Calculated properties

LDA gives Ga₆N₅As [P31m, #157] an electron effective mass m* of 0.13 m0.

r2SCAN predicts that Cu₅Ga [Cmmm, #65] has a N(E) within ~0.2 eV of EF of 0.304 states/eV per atom.